Computed values

Cs2YbIBrCl2 [I4mm, tetragonal] by r²SCAN shifted to the HSE06 gap + spin-orbit coupling => refractive index at 589 nm (across c) 1.76, refractive index at 589 nm (along c) 1.75